Simulation summary

With HSE06, we obtain for In-site Nb (NbIn) in zincblende InP (ground-state configuration in each charge state) a transition level above valence band (+1/0) of 0.62 eV, a pressure coefficient of the transition level's height above the valence band (+1/0) of -5 meV/GPa and a pressure coefficient of the transition level's depth below the conduction band (+1/0) of 94 meV/GPa.